| Compound | Symmetry | Functional | net spin moment [μB/atom] |
|---|---|---|---|
| Ba2LaNbO6 | C2/m | r²SCAN+rVV10 | 0.00 |
| YAP (YAlO3) | - | PBEsol | 0.00 |